First-principles data

## the reaction Rh(acac)3* → Rh(acac)2* + acac* on Rh(211) precovered with 11.2 B per nm², 1.78 nm² cell, acac: acetylacetonate
RPBE//rev-vdW-DF2 results
remark: DFT didn't follow the whole path; the clean surface's value is doubtful
difference in gas-referenced transition-state energy between the covered and clean surfaces (covered − clean): 0.52 eV

## the reaction Ru(cymene)(tmm)* → Ru(cymene)* + tmm* on Ru(0001) precovered with 5.0 H per nm², 1.59 nm² cell, cymene: p-cymene, tmm: trimethylenemethane
RPBE//rev-vdW-DF2 results
remark: the search may have missed a lower arrangement of the layer; the clean surface's value is doubtful; DFT didn't follow the whole path; it binds differently on the clean surface
difference in gas-referenced transition-state energy between the covered and clean surfaces (covered − clean): -0.48 eV

## reaction Co(tmeda)Cl* → CoCl* + tmeda* on Co/Si-terminated CoSi(100) precovered with 15.4 Si per nm², 1.56 nm² cell, tmeda: tetramethylethylenediamine
optB88-vdW//rev-vdW-DF2 results
remark: the same calculation in rev-vdW-DF2 missed its lab check on clean surfaces' barriers; the saddle has no imaginary mode on a rigid slab; the surface itself rearranges; the layer is metastable; a lower path, on which other bonds change too, may exist; the clean surface was searched harder than the layer; DFT didn't follow the whole path; the saddle is mainly another motion than the bond's breaking; it binds differently on the clean surface; the clean surface's cell may differ in width
difference in gas-referenced transition-state energy between the covered and clean surfaces (covered − clean): 0.71 eV

## reaction Ir(CH2CHCHCH2)(Cp)* → Ir(CH2CHCHCH2)* + (Cp)* on Ir(111) precovered with 7.4 O per nm², 1.61 nm² cell
rev-vdW-DF2 results
remark: this method missed its lab check on clean surfaces' barriers; DFT didn't follow the whole path; the clean surface's value is doubtful; it binds differently on the clean surface
difference in gas-referenced transition-state energy between the covered and clean surfaces (covered − clean): 0.43 eV